Simulation summary

formula & case & method & calculated direct band gap [eV] \\
\hline
CaMoO4 & slab model of the (001) surface, about 8 Å thick, with selenium in place of the outermost oxygen & GGA-PBE & 0.752 \\